HSE06 run on Mg4Se2SnTe3 (#160), +2% (0001) biaxial strain, out-of-plane dimension fixed finished: calculated Eg (direct) = 1.432 eV
MACE-MPA-0 (machine-learned potential) run on TaVGe (P-62m) finished: average volume per atom = 15.2 A^3/atom